Calculated properties

Compound	Space group	System	Method	Remark	Result	experimental value
tetragonal Fe1 Pd2 Sc1	#139	-	PBE	-	mass density 8.14 g/cm^3; E_hull (compound itself excluded from the hull) 221 meV per atom; E_coh 4.55 eV/atom; D(EF) 1.00 per eV per atom	-
tetragonal Cd1 O4 V2	#88	-	HSE06	-	computed minimum direct band gap 3.05 eV; mass density 5.63 g/cm^3	Cd1 O4 V2 (Fd-3m): density = 5500 kg/m³
tetragonal Al2 Mg9 Ni4 O16	#123	-	r2SCAN+U	-	enthalpy of formation -2.63 eV/atom	-
monoclinic C1 Cl3 F3 Si1	#12	-	r2SCAN+rVV10	-	E_latt 51.4 kJ mol⁻¹	-
hexagonal Cu1 K1 Te1	#194	-	r2SCAN	-	enthalpy of formation -0.70 eV/atom	-
tetragonal Cl3 Fe1 O1 Zn1	#115	-	r2SCAN+U+rVV10	-	largest site-resolved magnetic moment 3.85 μ_B; saturation magnetic polarisation Js 0.00 T; E(lowest non-FM order) − E(FM) -152 meV per magnetic atom	-
LaPtGeH	I41md	-	PBE	-	net magnetic moment μ 0.00 μ_B/atom	-
cubic Hg3 Li2	#199	-	r2SCAN	-	enthalpy of formation -0.17 eV/atom	-
rhombohedral Al1 Lu3 O6	#148	-	PBEsol	-	net magnetic moment μ 0.00 μ_B/atom	-
tetragonal Au1 Rb5 Sn4	#82	-	r2SCAN	-	net magnetic moment μ 0.00 μ_B/atom	-
triclinic Cl7 Tl1 Y2	#1	-	HSE06	-	net magnetic moment μ 0.00 μ_B/atom	-
cubic Ac1 Al1 Pt1	#198	compare: elements	PBEsol	-	volume V from the PBE functional revised for solids (PBEsol) 24.99 Å³/atom; E_form at the PBEsol level -0.961 eV/atom	-
hexagonal B2 La1 N3	#193	-	r2SCAN	-	enthalpy of formation -1.46 eV/atom	-
trigonal Cu3 S3 Sc1	#163	-	r2SCAN	-	volume 16.2 Å³/atom	-
rhombohedral Cu1 I3 O9	#148	-	r2SCAN+rVV10	-	volume 13.7 Å³/atom	-
tetragonal Be1 F4 O4 P2	#82	-	an optimally tuned hybrid	-	computed band gap Eg 11.96 eV	-
cubic Ti3P4 (titanium(IV) phosphide)	#220	-	r2SCAN	-	mass density 4.27 g/cm^3; E_hull (compound itself excluded from the hull) 272 meV per atom; E_coh 4.80 eV/atom; D(EF) 0.24 per eV per atom	-
TaI4Br	Cc	-	r2SCAN+D4	-	computed band gap Eg 1.65 eV	-
triclinic F8 Os1 V1	#2	-	r2SCAN+U	the magnetic order is undecided	net magnetic moment μ 0.00 μ_B/atom	-
monoclinic Ni3 O8 Pb2	#12	-	r2SCAN+U	-	volume 13.2 Å³/atom	-
monoclinic B2 Mn1 O4	#7	double counting: following, kelvin: 600	PBEsol+DMFT at 600 K	-	share of the density of states projected onto magnetic ions at the poorer gap edge in dynamical mean-field theory (0 if there is no gap or a wide band sets it) 0.0 %; DMFT lasting moment m averaged over the Mn sites 4.9 μ_B	-
Li4CuFe3O8	R-3m	-	r2SCAN+U	-	net magnetic moment μ 1.06 μ_B/atom	-
cubic ScAs (scandium monoarsenide)	#216	-	HSE06	-	computed minimum direct band gap 2.35 eV; mass density 3.51 g/cm^3	-
orthorhombic As2 La3 Ni3 Sb1	#63	-	PBE	-	net magnetic moment μ 0.00 μ_B/atom	-